First-principles data

With PBEsol, we obtain for monoclinic LaYFe$_{2}$CGe$_{2}$ [Cm] a lowest optical-branch frequency at the BZ center (negative for an imaginary mode) of 109.2 cm⁻¹.